Formula & Symmetry & Case & Method & Remark & Result \\
\hline
fluorinated α-Al2O3(0001), with 10.2 F per nm² & - & top Al atom (originally bonded to 3 F and 3 O) carrying 2 SCH3 (the surface has 2 F fewer), in a rebuilt form of the surface, 1.37 nm² cell & r2SCAN+rVV10 & the surface has many rebuilt forms, and lower ones may exist & q_Bader(Al) 2.54 e; Σq_Bader over the ligands -1.48 e; Al atom outward displacement 0.09 Å; bond length from the Al atom to its nearest bonded surface atom 1.76 Å; number of remaining Al–surface bonds 4 \\
wurtzite AlN & - & hafnium–zinc complex (Hf_Al–Zn_Al), charge +1, spin 1/2, about Cs symmetry, nucleus: Hf with 5 N at 2.02 to 2.94 Å, part of the defect, 4.98 Å from the atom with the most spin & DFT-HSE06 & - & spin density integrated over the atom's Voronoi cell 0.003 electrons; d-orbital spin population in the atom's PAW sphere 0.002 electrons \\
ordered Hf₀.₅Zr₀.₅O₂ & #7 & strontium–tungsten complex (Sr_Hf–W_Hf), an ordered alloy, in its lowest form at each charge & DFT-HSE06 & the supercell may bias an open shell's anisotropy; its two charges lie on unlike sites or axes; it may have changed its form; not checked against measurements & (-1/-2) charge transition level above the VBM at +2% biaxial strain in the (001) plane 3.925 eV \\
SiH₂I₂(ads) on Si-terminated t-WSi₂(112) (Cl precoverage = 8.0 nm⁻²) & - & 1.24 nm² cell & rev-vdW-DF2 & this method missed its lab check on clean surfaces; the surface itself rearranges; the layer rearranges into a lower form than its reference; the layer has a lower arrangement that the search missed; may include a further rebuilding of the surface & E_ads (negative if bound) -0.44 eV; adsorption energy relative to that on the clean surface (positive = destabilized) 0.19 eV \\
gaseous BH3(PH3) & - & name: trihydrido(phosphine)boron & binary-encounter-Bethe (BEB) theory on G0W0 levels//ωB97X-D3(BJ) & not checked against measurements & total ionisation cross section σ_ion for 12 eV electrons 0.204 Å²; total ionisation cross section σ_ion for 15 eV electrons 1.32 Å²; total ionisation cross section σ_ion for 20 eV electrons 3.47 Å²; total ionisation cross section σ_ion for 30 eV electrons 6.33 Å²; total ionisation cross section σ_ion for 50 eV electrons 8.19 Å²; total ionisation cross section σ_ion for 70 eV electrons 8.32 Å² \\
diamond (C) & - & substitutional chromium (Cr_C), in its lowest form at each charge & DD-r2SCAN & - & relaxation volume of the defect with charge 0 9.9 Å³; slope of the defect formation energy versus biaxial strain in the (001) plane (tensile positive) for charge state 0 -517 meV/%; formation energy change per unit tensile strain under [110] uniaxial stress, defect charge 0 -256 meV/% \\
In-Ga-O in the amorphous phase (In:Ga at. ratio 1:5) & - & O atom (bonded to 3 Ga; 3.99 Å from the defect) at interstitial H (charge +1; as a hydroxyl; nearest metals Ga at 2.5 Å, Ga at 2.6 Å, In at 2.8 Å, Ga at 2.8 Å and In at 2.9 Å) & DFT-r2SCAN & such values missed their lab check; a learned potential made the glass & ¹⁷O quadrupolar coupling constant C_Q 6.64 MHz; ηQ 0.24 \\
W(110), with half a layer of O in threefold hollows (2×1), after adsorbing 21.2 F per nm² & - & 1.13 nm² cell & r2SCAN+rVV10 & a rebuilt layer, which a real surface needn't reach; from a provisional projection & ⟨ICOHP⟩ of F–W bonds, added F bound to 1 W -6.82 eV; ICOBI_avg (F–W) for added F with 1 F–W bonds 0.82 \\
wurtzite GaN & - & molybdenum on the gallium site (Mo_Ga), charge +2, spin 1/2, about Cs symmetry, nucleus: Ga with 4 N at 1.92 to 2.01 Å, 3.26 Å from the atom with the most spin, mean of 2 alike & DD-PBE0 on HSE06 geometries & the isotropic part lacks core polarization & Fermi contact term for ⁶⁹Ga 70.2 MHz; Ga-69 dipolar hyperfine constant A_dip (A∥ = A_iso + 2A_dip) 5.12 MHz \\
amorphous indium gallium zinc oxide with an atomic ratio of In:Ga:Zn = 3:2:1 & - & O atom (bonded to 2 In and 2 Ga at 1.88 to 2.45 Å), defect-free, quenched sample 4 & r2SCAN with semicore states & such values missed their lab check; a learned potential made the glass & ¹⁷O quadrupolar coupling constant C_Q 2.62 MHz \\
adsorbate-free monoclinic HfO₂(001) surface & - & ordered monolayer of the sulfonic acid C10H5F17O3S (R-SO3H → RSO3* + H*, R = 1H,1H,2H,2H-perfluorodecyl, H* on a surface anion), 3.79 molecules per nm², 1 per cell & BEEF-vdW on rev-vdW-DF2 geometries & this kind of calculation missed its lab check; such changes were mostly too negative; the surface may rebuild to a lower form & WF shift vs. uncoated substrate (flat-band vacuum-level step) 0.35 eV \\
ScF3(100) at its fivefold site & - & ligand transfer F* + Si(CH3)3(NMe2) → NMe2* + SiF(CH3)3, which hands NMe2 to a top Sc atom (originally bonded to 5 F), 1.62 nm² cell & RPBE//r2SCAN+rVV10 & r2SCAN+rVV10 missed its lab check on barriers; the product has a lower form & overall barrier height with desorption, max(Ej − Ei) for state j after state i 2.06 eV \\
isolated Cr_ad on H:Si(100)-(2×1) (one Si–H bond per dimer atom) & - & - & transition-state theory on r2SCAN+rVV10 & this method missed its lab check on barriers; the adatom is metastable, as it's lower once it enters or rearranges the surface; it lies within the top layers, so is no ordinary adatom; may depend on the cell and k-mesh & adatom hop rate per path along the easy diffusion direction at 25 °C 1.2e+07 s⁻¹; adatom hop rate per path along the easy diffusion direction at 100 °C 1.6e+08 s⁻¹; adatom hop rate per path along the easy diffusion direction at 250 °C 3e+09 s⁻¹; adatom hop rate per path along the easy diffusion direction at 400 °C 1.5e+10 s⁻¹ \\
the aqueous cleavage of the Si-O bond of Si-OH at a bridgehead of the cage Si(OSiH2O)3SiH (a cluster model of SiO2) by water (helped by H3PO4) & - & 3 further explicit waters, etchant at 1 mol/L, associative path & PBE0-D3(BJ)/SMD//B3LYP-D4 & this method missed its lab check & effective activation Gibbs energy at 25 °C (maximum rise above the lowest preceding minimum, reactants included) 73.0 kJ mol⁻¹; base-10 logarithm of the per-bond Eyring rate in s⁻¹ at 25 °C and an etchant concentration of 1 mol L⁻¹ 0.0 \\
W monomer at an A step (square microfacet) on Re(0001) & - & - & transition-state theory on RPBE with r2SCAN+rVV10's prefactor & the same calculation in r2SCAN+rVV10 missed its lab check on barriers & rate constant k(25 °C) per path for descent of the step by hopping 4.2e-11 s⁻¹; rate constant k(100 °C) per path for descent of the step by hopping 1.7e-06 s⁻¹; rate constant k(250 °C) per path for descent of the step by hopping 0.29 s⁻¹; rate constant k(400 °C) per path for descent of the step by hopping 230 s⁻¹ \\
gaseous SiCl3(dmae) & - & name: trichloro(2-dimethylaminoethoxy)silane & G0W0@ωB97X-D3(BJ)//ωB97X-D3(BJ) & - & IE of occupied level 1, numbered from the top with degenerate levels merged 9.0 eV; IE of occupied level 2, numbered from the top with degenerate levels merged 11.3 eV; IE of occupied level 3, numbered from the top with degenerate levels merged 11.4 eV; IE of occupied level 4, numbered from the top with degenerate levels merged 11.7 eV; IE of occupied level 5, numbered from the top with degenerate levels merged 12.0 eV; IE of occupied level 6, numbered from the top with degenerate levels merged 12.1 eV \\
In-Ga-O in the amorphous phase (In:Ga at. ratio 3:1) & - & O atom (bonded to 3 In and 1 Ga; 2.58 Å from the defect) at an O vacancy with one H 3.2 Å away (charge -1; as H on metal; the missing O was bonded to 4 In; the metals nearest to the vacant site are In at 1.8 Å, In at 1.8 Å, In at 2.4 Å, In at 3.8 Å and In at 3.8 Å) & DFT-r2SCAN & not checked against measurements; a learned potential made the glass; metals trap two of the electrons, and in HSE06 such forms are almost never as stable as charge +1; without the cell's charged background, about 0.2 eV higher per unit of positive charge; with the core hole its sign may differ & O 1s XPS binding energy shift (initial-state approximation) referenced to the mean of all O sites in the defect-free film -0.53 eV; O 1s BE shift (initial state only, same atom, defective minus pristine) -0.31 eV \\
Ni growth on Ni(111) by thermal ALD, half-cycle A: Ni(CH₂CHCH₂)₂, half-cycle B: N₂H₄ & - & doses: 10 Pa for 2 s then 100 Pa for 10 s, with 5 s purges & a mean-field microkinetic model on r2SCAN+rVV10//rev-vdW-DF2 (worse than guessing on published processes) & this model missed its lab check; the model has no sink for the precursor's carbon, so any that stays limits growth; saturation is unsure, as dense layers rebuild the surface; no growth of Ni, with solid C favoured; that may be false, as this functional puts deposition too far uphill & net areal density of Ni atoms added per cycle at 100 °C 0.00 atoms/nm²; net areal density of Ni atoms added per cycle at 200 °C 0.021 atoms/nm² \\
Mo(C6H6)2 adsorbed on Mo(321) precovered with 10.8 O per nm² & - & 1.67 nm² cell & rev-vdW-DF2 & includes a transfer of charge that depends on the cell, and is probably overstated; an adsorbed state may be short-lived; it may split as it lands & net charge of the adsorbed species by Bader analysis 0.54 e; ΔΦ (after minus before adsorption) -1.60 eV; upper end of the adsorbate's harmonic vibrational spectrum 3110 cm-1 \\
α-cristobalite SiO2(101) with 4.9 single silanols per nm² & - & band of the antisymmetric Si-O stretch of O bonded to two Si (one mode per cell) at the reacting site after the step O-H* + SiMe3(NEt2) → O-SiMe2(NEt2)* + CH4, 1.6 nm² cell & rev-vdW-DF2 & the product may have lower forms & average length of the stretching bonds 1.633 Å \\
amorphous In-Ga-Zn oxide (In:Ga:Zn = 1:1:4) & - & In atom (bonded to 6 O and 1 H; to 6 O without the defect; 1.97 Å from the defect) at interstitial H (charge -1; as H on metal; nearest metals Zn at 1.7 Å, In at 2.0 Å, Zn at 2.8 Å, In at 3.3 Å and Zn at 3.4 Å) & DFT-r2SCAN & not checked against measurements; a learned potential made the glass; usually not the lowest form at this charge; without the cell's charged background, about 0.2 eV higher per unit of positive charge; with the core hole its sign may differ & In 1s XPS binding energy shift (initial-state approximation) referenced to the mean of all In sites in the defect-free film 0.06 eV; In 1s BE shift (initial state only, same atom, defective minus pristine) -0.08 eV \\
In-Zn-O in the amorphous phase (In:Zn at. ratio 1:3) & - & O atom (neighbours Zn at 1.95 Å (which has 4 O), Zn at 2.05 Å (5 O), In at 2.14 Å (4 O), In at 2.27 Å (6 O); 1.93 Å from the defect) at an O vacancy (charge +2; the missing O was bonded to 1 In and 3 Zn; nearest metals Zn at 2.3 Å, In at 2.3 Å, Zn at 2.6 Å, Zn at 2.7 Å and Zn at 2.7 Å) & LAK ΔSCF on r2SCAN geometries & not checked against measurements; a learned potential made the glass; without the cell's charged background, about 0.2 eV higher per unit of positive charge & ΔBE(O 1s) relative to the O mean in the defect-free film 0.37 eV \\
hafnon (HfSiO₄) & - & titanium–vacancy complex (Ti_Hf–V_O), charge +2, atom: Ti with 7 O at 1.86 to 2.33 Å, part of the defect & DFT-r2SCAN & - & Ti Bader charge q (ground state) 2.36 e \\
amorphous Ga-Zn oxide (Ga:Zn = 1:5) & - & Zn atom (with a share of the trapped electrons; neighbours O at 1.96, 2.06 and 2.20 Å; nearest metal Zn at 2.42 Å; 2.44 Å from the defect) at interstitial H (charge -1; as a hydroxyl; nearest metals Zn at 2.3 Å, Zn at 2.3 Å, Zn at 2.4 Å, Zn at 2.6 Å and Zn at 2.9 Å) & DFT-r2SCAN & such values missed their lab check; a learned potential made the glass; it may ionize in a larger cell; metals trap two of the electrons, and in HSE06 such forms are almost never as stable as charge +1; includes a lasting rearrangement of the glass & ⁶⁷Zn quadrupole coupling constant (C_Q) -23.3 MHz; ηQ 0.74 \\
VOCl₃ + HI → VOCl₂I + HCl protolysis transition state in the gas phase & - & singlet path & ωB97X-D3(BJ) & - & absolute value of the imaginary frequency 668 cm-1; net Hirshfeld charge on the first reactant moiety -0.14 e \\
first transition state in the aqueous cleavage of the Hf-N bond of HfF3-NHHf(OH)3 (a cluster model of the oxidised surface of a nitride of Hf) by F⁻ & - & 3 further explicit waters, etchant at 1 mol/L, a path on which the metal first binds the new group; at this point: Hf-F forms & ωB97M-V/SMD//B3LYP-D4 & - & Wiberg bond index of the Hf–N bond to the leaving group 0.50; IAO charge on the central Hf atom 1.87 e; q_IAO(leaving N) -1.00 e; Wiberg bond order of the Hf–F bond being formed 0.07 \\
cubic ZnSe & - & tin on the zinc site (Sn_Zn), charge +2, atom: Sn with 4 Se at 2.56 Å, part of the defect & HSE06 ΔSCF on r2SCAN geometries & such values missed their lab check, which had only other elements & Sn 3d core-level binding energy shift relative to substitutional Sn on the Zn site in charge state 0 2.19 eV \\
In-Ga-O in the amorphous phase (In:Ga at. ratio 1:2) & - & Ga atom (bonded to 4 O; 3.42 Å from the defect) at an O vacancy holding two H (charge 0; as two H on metals; the missing O was bonded to 2 In and 1 Ga; nearest metals Ga at 1.9 Å, Ga at 2.7 Å, In at 2.9 Å, Ga at 3.2 Å and In at 3.3 Å) & DFT-r2SCAN & such values missed their lab check; a learned potential made the glass & ⁷¹Ga quadrupole coupling C_Q (eQV_zz/h) -12.3 MHz; ηQ 0.37 \\
protonolysis reaction WHF₅(g) + H₂(g) → WH₂F₄(g) + HF(g) & - & - & CCSD(T)//ωB97X-D3(BJ) & the same calculation in ωB97M-V missed its lab check on activation energies; its basis overbinds saddles with such heavy atoms, so the barrier is probably too low & ΔH‡ (298 K, singlet path, vs. separated reactants) 105.5 kJ mol⁻¹ \\
β-Si₃N₄(0001) with NH₂ and NH coverages of 6.0 and 6.0 nm⁻² & - & band of the rock of BH2 bonded to B and N (one mode per cell) at the reacting site after the step N-H* + B2H6 → N-B2H5* + H2, 1.5 nm² cell & r2SCAN+rVV10 & the product may have lower forms & relative weight of the specified vibration in the band 59 % \\
amorphous indium gallium zinc oxide with an atomic ratio of In:Ga:Zn = 5:1:3 & - & O atom (bonded to 4 In at 2.15 to 2.26 Å), defect-free, quenched sample 6 & LAK on r2SCAN geometries & such values missed their lab check; a learned potential made the glass & ¹⁷O quadrupolar coupling constant C_Q -1.46 MHz \\
crystalline SiGe (F-43m) containing 6.25 O_Si impurities per hundred Si sites (1.5×10²¹ cm⁻³) & - & ordered alloy, periodic array of neutral dopants, at the undoped r2SCAN lattice, site symmetry mm2, no spin-orbit coupling & DFT-r2SCAN & not checked against measurements; the host is distorted throughout the cell; another form is close in energy, and other methods may prefer it; its carriers are neither clearly free nor bound & change in energy on doping of the lowest level arising from the conduction band edge splitting -0.356 eV; Bloch spectral weight of the lowest-lying level of the split CB edge 7 %; energy of the second-lowest split conduction-band-edge level in the doped crystal relative to the undoped edge 0.319 eV; spectral weight (split conduction band edge, 2nd-lowest level) 75 % \\